Computed values

monoclinic Ag₂O₃Ti (C2/c) was studied in HSE06, where its theoretical bandgap equals 2.6 eV.

Within HSE06, tetragonal BeHgTe₂ (I4̄2d) is found to have a theoretical bandgap of 1.9 eV.

Within r2SCAN, hexagonal BaSnZn (P6₃/mmc) is found to have a theoretical bandgap of 0.0 eV.

tetragonal GeHg₂P₄Si (I4̄) was studied in HSE06, where its theoretical bandgap equals 1.4 eV.

Experiment gives Ag2Se (β) a band gap of 0.07 eV. Within HSE06, orthorhombic Ag₂Se (Pnma) is found to have a theoretical bandgap of 0.3 eV.

corundum-type Mg₄O₉Ta₂ was studied in HSE06, where its theoretical bandgap equals 6.0 eV.

monoclinic Ca₃O₄Sr (C2/m) was studied in DD-r²SCANH with spin-orbit coupling, where its theoretical bandgap equals 6.5 eV.

monoclinic Hg₂STe₃Zn₂ (C2) was studied in HSE06, where its theoretical bandgap equals 1.0 eV.

Within PBEsol, rhombohedral HfLi₂O₆W (R3) is found to have a theoretical bandgap of 3.2 eV.

Experiment gives OZn (F-43m) a band gap of 3.27 eV (zinc blende). zinc-blende OZn was studied in HSE06, where its theoretical bandgap equals 2.4 eV.

orthorhombic Mg₃Se₂Te (Cmc2₁) was studied in DD-r²SCANH with spin-orbit coupling, where its theoretical bandgap equals 4.1 eV.

Within r²SCAN+rVV10, monoclinic AsSc₃Te₃ (P2₁/m) is found to have a theoretical bandgap of 0.0 eV.